Calculated properties

Ba2SrSiO5 (space group I4/mcm)
functional: r²SCAN+D3(BJ)
enthalpy of formation: -3.2 eV per atom

Ga5AlN4As2 (space group P3m1)
functional: r2SCAN
enthalpy of formation: -0.4 eV per atom